Calculated properties

formula	symmetry	system	theory	result
Nb6PtAl	Pm-3	-	r2SCAN	lattice parameter a 5.176 Å
intermetallic MgPt₃	I4/mmm	-	r2SCAN	lattice parameter a 3.952 Å; unit cell dimension c 15.61 Å
CrAlSe3	P21/m	-	r2SCAN+rVV10	lattice parameter a 6.252 Å; cell length b 3.727 Å; unit cell dimension c 10.15 Å; density 4.468 g/cm^3; average nearest-neighbor distance 2.402 Å; β (conventional cell) 96.91 °
intermetallic PtPdNi₃	C2/m	point defect Co_Pd, sublattice concentration 1/6	r2SCAN	lattice parameter a 8.422 Å; cell length b 2.642 Å; unit cell dimension c 11.39 Å; average distance from the dopant site to its 12 nearest neighbors 2.623 Å; ΔV/V (per-atom volumes) -1.027 %